Calculated properties

compound & symmetry & theory & result \\
\hline
cubic YScRu2 & Fm-3m & DFT-r2SCAN & volume 17.8 Å³ per atom \\
tetragonal Ca2Zn3Ga4Al & P-4m2 & DFT-r2SCAN & energy of formation -0.41 eV per atom \\
tetragonal Rb2ZnSiTe4 & I-42m & r²SCAN+rVV10 & energy of formation -0.74 eV per atom \\
SrPd2Sb2 & P21/m & DFT-r2SCAN & energy of formation -0.83 eV per atom \\
orthorhombic FePd4Cu & Cmmm & DFT-r2SCAN & colour CIELAB (L*) 85; colour CIELAB (a*) 1; colour CIELAB (b*) 2; colour CIELAB (C*) 2 \\
hexagonal lithium manganese borate (LiMnBO3) & P-6 & r²SCAN+U & mean Bader basin volume (Li) 3.0 Å³; mean Bader basin volume (Mn) 11.0 Å³; mean Bader basin volume (B) 1.6 Å³; mean Bader basin volume (O) 14.9 Å³ \\
orthorhombic Ru5PdGa6 & Immm & DFT-r2SCAN & states at the Fermi level per eV per atom of its element (Ru 4d) 0.86; states at the Fermi level per eV per atom of its element (Pd 4d) 0.17; states at the Fermi level per eV per atom of its element (Ga 4s) 0.009; states at the Fermi level per eV per atom of its element (Ga 4p) 0.11 \\
ZrNiAl-type ScRuSi & - & DFT-r2SCAN & wavelength (dip in reflectance) 520 nm; reflectance (dip in reflectance) 47 % \\
tetragonal LiCaSnN & I4mm & DFT-r2SCAN & field gradient Vzz (Li) -0.30 ×10²¹ V/m²; field gradient's asymmetry (Li) 0.00; quadrupole coupling size (Li) 0.291 MHz; highest NQR line (Li) 0.146 MHz; field gradient Vzz (Ca) 7.06 ×10²¹ V/m²; field gradient's asymmetry (Ca) 0.00 \\
hexagonal Ac3AuSiS7 & P6_3 & r²SCAN+rVV10 & electrons per atom (filled shells, Au 5d) 9.6; band centre from the valence band top (filled shells, Au 5d) -3.29 eV; electrons per atom (filled shells, Ac 6d) 1.8; electrons per atom (filled shells, Ac 5f) 0.5; band centre from the valence band top (filled shells, Ac 5f) -2.40 eV; electrons per atom (filled shells, Si 3p) 2.2 \\
hexagonal AgAuAl2O4 & P-6m2 & r²SCAN shifted to the HSE06 gap & refractive index at long wavelengths 2.47; electronic permittivity 6.08; refractive index at 589 nm 2.71; birefringence at long wavelengths 0.320; birefringence at 589 nm 0.532; onset of direct absorption at 1 per μm 2.71 eV \\
monoclinic Ba3Gd2MoO9 & C2/c & DFT-r2SCAN & mean Bader basin volume (Ba) 23.5 Å³; mean Bader basin volume (Gd) 14.2 Å³; mean Bader basin volume (Mo) 8.4 Å³; mean Bader basin volume (O) 14.3 Å³ \\
orthorhombic La2Rh3Ir2B4 & Fmmm & DFT-r2SCAN & colour CIELAB (L*) 75; colour CIELAB (a*) 0.00; colour CIELAB (b*) 4; colour CIELAB (C*) 4 \\
rhombohedral Ta3Sb(PO4)6 & R3 & DFT-r2SCAN & electron density of states mass 4.9 m_e; effective density of conduction states at 300 K 2.7e+20 per cm³; distance to the next conduction band 0.00 eV; hole mass 12 m_e; hole density of states mass 12 m_e; effective density of valence states at 300 K 9.9e+20 per cm³ \\
Ba3SrMg2 & P4/mmm & DFT-r2SCAN & volume 48.7 Å³ per atom \\
orthorhombic KH2SCl & Pmma & r²SCAN+rVV10 & energy above hull 39 meV/atom; cohesive energy 2.98 eV/atom; density 1.60 g/cm³ \\
Rh2InGe & Pmmn & DFT-r2SCAN & shear modulus 51.0 GPa; Young's modulus 137 GPa; Poisson ratio 0.35; density 9.51 g/cm³; hydrostatic bulk modulus 148 GPa; universal anisotropy index 1.4 \\
EuHCl & P4/nmm & DFT-r2SCAN & magnetisation 1.46 T \\
monoclinic Rb3TlU2Te6 & C2/m & r²SCAN+rVV10 & volume 39.3 Å³ per atom \\
Li5MnCl8 & Cmmm & DFT-HSE06 & calculated band gap 1.97 eV \\
tetragonal Ba2CuAuN & P4/mmm & r²SCAN+rVV10 & wavelength (dip in reflectance) 450 nm; reflectance (dip in reflectance) 18 % \\
triclinic BaMgCo2F8 & P-1 & r²SCAN+U & mean spins with what they induce (Co) 3 μB \\
monoclinic Rb2KInBr4 & P2/m & r²SCAN+rVV10 & electrons per atom (filled shells, Rb 4p) 6.0; band centre from the valence band top (filled shells, Rb 4p) -10.15 eV; electrons per atom (filled shells, K 3p) 6.0; band centre from the valence band top (filled shells, K 3p) -12.84 eV; electrons per atom (filled shells, In 5s) 1.9; band centre from the valence band top (filled shells, In 5s) -2.20 eV \\
monoclinic Ca2ZnF6 & P2_1/c & DFT-r2SCAN & energy of formation -3.62 eV per atom \\